DFT results

Compound	Symmetry	System	Theory	Lowest optical phonon at the zone centre (negative if imaginary) [cm⁻¹]
CsYMn2O6	P-6m2	-	SevenNet-l3i5 (machine-learned potential)	-289.5
Ga3PAs2	P3m1	+0.5% (0001) biaxial strain	GFN1-xTB (tight binding)	46.66
CsSnI2Br	P4/mmm	-	revPBE	-59.13
ZnGeN2	P3m1	+0.8% uniaxial strain along [11-20]	PET-OMAD-S (machine-learned potential)	120.0
nickel monoboride (NiB)	P6_3/mmc	+2% (0001) biaxial strain	DFT (PBEsol)	197.8
CoNiCuIn	F-43m	-	PET-OMat-S (machine-learned potential)	135.2
Sn2CSi	P-4m2	-	DFT-LDA	94.86
V4CrN5	I4/m	-	SevenNet-l3i5 (machine-learned potential)	-88.87
Fe2CoPd	Cmmm	-	EAM (force field)	83.01
CoPtNi2	C2/m	-	PET-OMat-S (machine-learned potential)	120.0
TlI-type tin monosulfide	-	+1.6% strain along the [001] axis, no transverse cell relaxation	rev-vdW-DF2	-85.11
ordered Sn0.25Si0.75	P3m1	uniaxial [1-100] strain of +3.6%	GFN1-xTB (tight binding)	55.13